{"compound": "MoFe2Al", "space_group": "Fm-3m", "system": "(110) facet, film 6.1 angstroms in thickness", "method": "PET-OMat-S (machine-learned potential)", "remark": "not the ground state", "E_surf [J/m2]": 2.29}
{"compound": "Cu2InSn", "space_group": "Pmmn", "system": "(001) facet, film 7.1 angstroms in thickness", "method": "SOGGA", "remark": "doubtful: it includes the strain energy of another functional's geometry", "E_surf [J/m2]": 0.99}